Formula; Symmetry; Case; Theory; Remark; Energy of substitution [eV]
orthorhombic TaCoSi; Pnma, no. 62; Nb-for-Ta substitution (NbTa), substituted fraction x = 1/8; DFT-r2SCAN; -; -0.1
CdF2; P42/mnm; Zn substituting for Cd, 1 in 8; r2SCAN+SOC; -; -0.3
tetragonal Au5In; P4/mmm, no. 123; Hg-for-In substitution (HgIn), substituted fraction x = 1/4; DFT-HSE06; -; 0.6
tetragonal ZnNi2Se4; I4_1/amd, no. 141; Ga-for-Zn substitution (GaZn), substituted fraction x = 1/4; r2SCAN+SOC; doubtful: it includes the strain energy of another functional's geometry; 0.0
triclinic TaW3S7Te; P1, no. 1; Cl-for-S substitution (ClS) (site 3 of 7), substituted fraction x = 1/14; mBEEF; doubtful: it includes the strain energy of another functional's geometry; -0.2
MoRu2Ni2; I4mm; W substituting for Mo, 1 in 5; DFT-PBEsol; -; 0.1
gamma-MoC; P-6m2, no. 187; Zn-for-Mo substitution (ZnMo), substituted fraction x = 1/18; DFT-r2SCAN; -; 4.2
CaCu5-type YbNi5; -; Co-for-Ni substitution (CoNi) (8-fold site), substituted fraction x = 1/30; DFT-PBEsol; -; 0.3